crystal  symmetry  system  functional  result
Li3HgN  Pm-3m, #221  -  r2SCAN  theoretical band gap 0.00 eV
cesium hexafluoroscandate (Cs3ScF6)  R-3c, #167  metal: Li  r2SCAN  reduction limit against Li 0.48 V; capacity for Li of the first step of reduction 48 mAh/g